Computed values

Within HSE06, a (10-10)-oriented film of SnIn2Rh2 (about 8 Å thick, orientation given in the ordered crystal's axes, with gallium in place of the outermost indium) is found to have a vacuum work function of 4.55 eV.
NbHfVC3(11-20) (space group P3m1) (6.2 Å thick layer) was studied in r2SCAN, where its vacuum work function equals 3.68 eV.
Gallium replacing tin in a sheet of SnZrSe4 (dopant: Ga, 25%) was studied in optB86b-vdW, where its vacuum work function equals 6.17 eV.
A 2D sheet of SnCdSeTe (space group R3m) (2 layers thick) was studied in r2SCAN+D3(BJ) (remark: doubtful), where its vacuum work function equals 4.49 eV.
Within PBEsol, PdLa2O2(100) (space group I4/mmm) (5.9 Å thick layer) is found to have a vacuum work function of 2.73 eV.
Within PBEsol, CuTeSe(001) (space group P213) (12.6 Å thick layer) is found to have a vacuum work function of 4.80 eV.
Within HISS, Al4CoIr5(110) (space group P4/mmm) (8.4 Å thick layer) (remark: doubtful) is found to have a vacuum work function of 4.98 eV.
Cu2PtFe(100) (space group I-4m2) (5.5 Å thick layer) was studied in r2SCAN, where its vacuum work function equals 4.74 eV.
TaHfN2(10-10) (space group P-3m1) (7.7 Å thick layer) was studied in HSE06, where its vacuum work function equals 4.13 eV.
Within r2SCAN+SOC, Ga2Zn3Ag2(001) (space group C2/m) (6.5 Å thick layer) is found to have a vacuum work function of 4.65 eV.
Within r2SCAN, Sn2Cu2La3(100) (space group Immm) (4.4 Å thick layer) is found to have a vacuum work function of 2.85 eV.
Within vdW-DF3-opt2, a (100)-oriented film of Ag2Au8Sc (approximately 14 Å thick, indexed in the unit cell of the ordered structure) is found to have a vacuum work function of 4.72 eV.
The (001) surface of Pt2Cu (space group Pnma) (16.2 Å film) was studied in HSE06, where its vacuum work function equals 5.07 eV.
In3Ti3Sc(10-11) (space group P63/m) (7.8 Å thick layer) was studied in r2SCAN+D3(BJ)-ATM, where its vacuum work function equals 3.95 eV.
A (10-10)-oriented film of Au3Rh2Y3 (about 12 Å thick, orientation given in the ordered crystal's axes, with palladium in place of the outermost rhodium) was studied in BEEF-vdW, where its vacuum work function equals 3.63 eV.
Within PBEsol, the (100) surface of Ga2SbS4 (space group I4/m) (3.6 Å film) is found to have a vacuum work function of 5.82 eV.